PBEsol predicts that Ti at the Σ9 (114)[1-10] symmetric tilt grain boundary in bcc W (1.17 solute atoms per nm²) (remark: the same calculation in r2SCAN missed its lab check) has a ΔE_seg of the lowest-energy segregation site vs. the most stable bulk W site (negative = favourable) of -0.37 eV.
ωB97M-V//r²SCAN+rVV10 gives octafluorocyclobutane adsorbed on a free monolayer of WS2 (molecularly adsorbed at 0.72 per nm²) (remark: not checked against measurements) a ΔE_ads (negative means binding) of -0.38 eV.
HSE06 on r²SCAN geometries gives a Zn atom (bonded to 4 O at 1.90 to 2.07 Å) in amorphous In-Zn mixed oxide with a molar In-to-Zn ratio of 1:2 (sample 5, generated by quenching, no defect introduced) (remark: such values missed their lab check; a learned potential made the glass) a ⁶⁷Zn quadrupole coupling constant (C_Q) of 22.9 MHz.
LDA predicts that polar orthorhombic (Pca21) Hf0.5Zr0.5O2 with Ge on 3.12% of the cation sites and Ce on 3.12% of the cation sites (stress-free, one quasi-random Hf15Zr15GeCeO64 cell) (remark: not checked against measurements) has an average ion-clamped dielectric constant ε_∞ of 5.40.